Simulation summary

transition-state theory on rev-vdW-DF2//r²SCAN+rVV10 predicts that the reaction SiCl4(g) + H* → SiCl3* + HCl(g) (exchange with a surface group; the two bonds swap partners) at a surface Si atom on H-covered Si(111) (1.15 nm² cell) (remark: not checked against measurements) has a log10(r/s⁻¹) per free site from the gas at 1 Torr and 400 °C of -13.4, a log10(r/s⁻¹) per free site from the gas at 1 Torr and 600 °C of -9.6, a log10(r/s⁻¹) per free site from the gas at 1 Torr and 800 °C of -7.2, a log10(r/s⁻¹) per free site from the gas at 1 Torr and 1000 °C of -5.5, a log10(kf/s⁻¹) at 400 °C starting from the adsorbed pre-reaction complex of -4.6 and a log10(kf/s⁻¹) at 600 °C starting from the adsorbed pre-reaction complex of -0.5.
transition-state theory on RPBE//r²SCAN+rVV10 predicts that the reaction O-Si(nPr)(OMe)2* + H2O → O-Si(nPr)(OH)(OMe)* + MeOH (co-reactant's ligand exchange; following O-H* + Si(nPr)(OMe)3 → O-Si(nPr)(OMe)2* + MeOH; the grafted Si is bonded to one O of the surface) on α-cristobalite SiO2(101) with 4.9 single silanols per nm² (1.63 nm² cell) (remark: r2SCAN+rVV10 missed its lab check on barriers; a higher saddle may lie on the way) has a log10(rate/s⁻¹) per free site from the gas at 1 Torr, 100 °C of -15.8, a log10(rate/s⁻¹) per free site from the gas at 1 Torr, 200 °C of -12.4, a log10(rate/s⁻¹) per free site from the gas at 1 Torr, 300 °C of -10.2, a log10(rate/s⁻¹) per free site from the gas at 1 Torr, 400 °C of -8.6, a lg(k/s⁻¹), adsorbed state → TS, at 100 °C of -8.1 and a lg(k/s⁻¹), adsorbed state → TS, at 200 °C of -4.0.